- 4H-SiC, carbon on the silicon site neighboring a vanadium-for-silicon substitution, 4H polytype, charge 0, spin 1/2, on the quasi-cubic site of Si and the quasi-cubic site of Si, about C1 symmetry, nucleus: Si with 4 C at 1.87 to 1.89 Å, 3.14 Å from the atom with the most spin: HSE (remark: the isotropic part lacks core polarization) A_iso(²⁹Si) -29.2 MHz, silicon-29 dipolar hyperfine coupling constant (A∥ − A_iso)/2 -2.19 MHz